(32-52) boundary between twin-related grains of close-packed hexagonal Hf | r2SCAN (remark: a lower structure may exist; may depend on the cell's size) | closest Hf-Hf approach: 2.81 Å
monoclinic HfO2 (P21/c) | rev-vdW-DF2 | nearest-neighbour Hf-Hf distance: 3.326 Å | closest Hf-O contact: 2.049 Å | nearest-neighbour O-O distance: 2.543 Å
Σ5 (310)[001] symmetric tilt grain boundary in rock-salt HfN | r2SCAN (remark: a lower structure may exist) | closest Hf-Hf approach: 2.97 Å | smallest distance between an hafnium atom and any nitrogen atom: 2.13 Å | closest N-N approach: 3.00 Å